Calculated properties

trigonal YAuTe2 in P-3m1 was studied in PBEsol, where its lowest optical phonon at the zone centre (negative if imaginary) equals 41.92 cm⁻¹.